At the r2SCAN+rVV10 level, K incorporated on the La sublattice (K_{La}) in LaPd₄Se₂ in P4₂/mnm (site fraction 1/4) shows an electronic density of states near the Fermi level (within about 0.4 eV) of 0.509 states/eV per atom. According to r2SCAN, the (11-20) surface of V₂CSn MAX phase (6.2 Å slab) has a work function of 4.1 eV. At the PBEsol level, the (100) surface of BPSe₄ in I-4 (11.2 Å slab) shows a surface energy σ of 0.3 J/m². According to LDA, a neutral Br interstitial (Brᵢ) in Ba₂CN₂Br₂ in C2/m (supercell size: 28 atoms, reference: pure elements) (remark: doubtful: it includes the strain energy of another functional's geometry) has an energy of formation of 0.1 eV. At the r2SCAN-L level, a neutral I vacancy defect (Vac_{I}) in Cs₂NbCl₄I₂ in I4/mmm (calculated in a cell of 36 atoms) shows an electronic density of states near the Fermi level (within about 0.4 eV) of 0.846 states/eV per atom. At the r2SCAN+D4+SOC level, the (110) surface of rock-salt barium polonide (5.0 Å slab) (remark: doubtful: it includes the strain energy of another functional's geometry) shows a surface energy σ of 0.5 J/m². According to PET-MAD-S 1.6+D3(BJ) (machine-learned potential), SnPtS₂Se₂ in Cm has a V/N of 22 Å³ per atom. At the HSE06+D3(BJ) level, Ti2Mo2SSe7 in P3m1 shows an electronic density of states near the Fermi level (within about 0.4 eV) of 0.121 states/eV per atom. At the HSE06 level, Sb incorporated on the As sublattice (Sb_{As}) in Th3P4-type Np₃As₄ (site fraction 1/16) shows an electronic density of states near the Fermi level (within about 0.4 eV) of 0.453 states/eV per atom, a DOS spin polarization near EF of 34.53 %, a net μ_spin per cell of 37.97 μB and a largest local magnetic moment (spin contribution) of 3.307 μB. At the r2SCAN level, the (100) surface of WCo₂Ni in I-4m2 (3.5 Å slab) shows a magnetic moment of 1.0 Bohr magnetons per atom. At the r2SCAN+SOC level, the (010) surface of ThTlTe2Br in P21/m (8.9 Å film) shows a surface energy σ of 0.4 J/m². According to BEEF-vdW, Co incorporated on the Ni sublattice (Co_{Ni}) (site 1 of 5) in MoMnNi₁₄ in P4/mmm (site fraction 1/28) has an electronic density of states near the Fermi level (within about 0.4 eV) of 1.343 states/eV per atom, a DOS spin polarization near EF of -34.31 %, a net μ_spin per cell of 18.6 μB and a largest local magnetic moment (spin contribution) of 3.353 μB. According to HISS, the (11-20) surface of ordered Cs₀.₅Rb₀.₅ZnP in P-3m1 (6.1 Å slab) has an electron affinity of 2.1 eV. At the HSE06 level, Nb incorporated on the Ti sublattice (Nb_{Ti}) in ε-dititanium nitride in P4₂/mnm (site fraction 1/16) shows an electronic density of states near the Fermi level (within about 0.4 eV) of 0.344 states/eV per atom. At the HSE06 level, La incorporated on the Y sublattice (La_{Y}) (next to 1 C, 2 P and 3 S) in Y₈CP₃S₄ in R-3m (site fraction 1/16) shows a substitutional energy of 0.3 eV. According to PBEsol, Ag incorporated on the Pd sublattice (Ag_{Pd}) in Sc₅Pd₄Si₆ in Immm (doped with 8.33% silver) has an electronic density of states near the Fermi level (within about 0.4 eV) of 0.332 states/eV per atom.